Calculated properties

| formula | system | method | remark | result |
|---|---|---|---|---|
| nitrogen vacancy near the Al2O3/GaN(0001) interface | 1.5 Å deep in GaN, interface 1, Ga-face (0001) GaN/Al2O3 | TASK | one site in one model; the defect moves or rebonds away from this site; includes a wider rearrangement of the stack; the same calculation in HSE06 missed its lab check | transition level above valence band of GaN (+3/+1) 1.23 eV |
| N vacancy near the interface of a Si3N4 layer on the polar faces of GaN | a-Si3N4/GaN(000-1) N-face, interface 2, 1.4 Å into the a-Si3N4 | r²SCAN | one site in one model; the same calculation in HSE06 missed its lab check | transition level above valence band of GaN (+1/-1) 2.13 eV |
| O vacancy with added Cl near the interface of SiO2 on the polar faces of GaN | a-SiO2/GaN(0001) Ga-face, interface 1, 0.7 Å into the a-SiO2 | HISS | one site in one model; a metastable level in HSE06; the same calculation in HSE06 missed its lab check | transition level above valence band of GaN (+1/0) 3.51 eV |
| an O vacancy near the interface of Al2SiO5 on GaN(0001) | 1.1 Å into the amorphous Al2SiO5 from interface 2, the N face, (000-1), of GaN against Al2SiO5, at a site bonded to 2 Al + 1 Si | HSE | one site in one model; a lower structure may be missing; this method missed its lab check | transition level above valence band of GaN (+2/0) 2.45 eV; transition level below conduction band of GaN (+2/0) 0.76 eV; transition level above valence band of amorphous Al2SiO5 (+2/0) 3.38 eV; transition level below conduction band of amorphous Al2SiO5 (+2/0) 2.33 eV |
| interstitial O in the near-interface region of the HfO2/GaN(0001) system | 1.0 Å into the amorphous HfO2 from interface 1, the Ga face, (0001), of GaN against HfO2, bonded to 2 Ga + 1 N at charge +2, bonded to 1 Ga + 2 Hf at charge -2 | r²SCAN | one site in one model; one charge is only metastable; the defect moves or rebonds away from this site; its depth differs with its charge; the same calculation in HSE06 missed its lab check | transition level above valence band of GaN (+1/0) -0.08 eV |